DFT results

Within GGA-PBEsol, amorphous Co35Al65 (melt-quenched, begun with parallel moments) (remark: a learned potential made the glass) is found to have a shortest distance from Co to the nearest Co of 2.25 Å, a shortest distance from Co to the nearest Al of 2.23 Å and a shortest distance from Al to the nearest Al of 2.45 Å.